We ran r2SCAN+rVV10 on C₁₆H₂₄MnN₆O₁₀S₄ in P1̄ and found that its energy above hull is 200 meV/atom, its cohesive energy is 4.58 eV/atom and its density is 1.79 g/cm³.
We ran r2SCAN on intermetallic CrPt₆Cu₅ in Immm and found that its states at the Fermi level per eV per atom of its element (Cr 3d) is 1.16, its states at the Fermi level per eV per atom of its element (Pt 5d) is 0.49 and its states at the Fermi level per eV per atom of its element (Cu 3d) is 0.26.